Formula & Space group & System & Method & Remark & Result \\
\hline
tetragonal Lu₂SbO₂ & I4/mmm & - & HSEsol & - & computed band gap 0.00 eV \\
triclinic C₁₂H₈Br₂AuN₄ & P-1 & P = 7.5 GPa & r2SCAN+D3(BJ) & doubtful: the average over energy may be far from the value at the Fermi level itself, and can even change the other way & electronic density of states near the Fermi level (within about 0.4 eV) 0.103 states/eV per atom \\
tetragonal TiPt₂Al & P4/mmm & - & vdW-DF3-opt2 & - & lowest zone-centre optic mode frequency (negative when imaginary) 77.60 cm^-1 \\
tetragonal LaNbS₄ & I4₁/a & - & DFT-r2SCAN & - & ΔEf -1.59 eV per atom \\